Formula  System  Functional  Remark  Binding energy of F relative to interstitial F at 5.5 Å into the amorphous HfO2, positive for bound, EF at the a-InGaZnO4 VBM [eV]  Binding energy versus interstitial F 5.5 Å into amorphous HfO2, positive if bound, EF at the center of the a-InGaZnO4 band gap [eV]
O-deficient site (V_O) with added F close to the a-HfO2/a-InGaZnO4 interface  d_int = 1.1 Å (in a-HfO2, from interface #1)  r²SCAN  one site in one model; a nearby site is lower; a lower state of another sort isn't counted; a lower structure may be missing; includes a wider rearrangement of the stack; not checked against measurements  2.97  2.97